Calculated properties

An In atom (bonded to 6 O; 3.44 Å from the defect) at an O vacancy holding one H (charge +1; as H on metal; the missing O was bonded to 4 In; nearest metals In at 2.0 Å, In at 2.2 Å, In at 2.3 Å, In at 2.6 Å and In at 3.6 Å) in a-InGaO (In:Ga = 2:1) was studied in DFT (r2SCAN) (remark: not checked against measurements; a learned potential made the glass; without the cell's charged background, about 0.2 eV higher per unit of positive charge; with the core hole its sign may differ), where its ΔE_B(In 1s, initial state) with respect to the pristine-film In average equals 0.05 eV and its initial-state In 1s core-level shift (CLS) from the same atom's binding energy in the pristine structure equals 0.02 eV.